AgBiCrMoO8 (#82)
functional: PBEsol
excess enthalpy over a mechanical mixture of I-4 AgBiCr2O8 and I-4 AgBiMo2O8: -2.315 meV atom⁻¹